{"formula": "B3 aluminium phosphide", "case": "Siᵢ, charge +2", "xc": "DFT-r2SCAN", "remark": "rough, as an atom is too loosely held to be harmonic", "spring constant along the Si–Al axis for each of the 4 nearest Al atoms [eV/Å²]": 4.7, "spring constant along the Si–P axis for each of the 6 nearest P atoms [eV/Å²]": 0.3}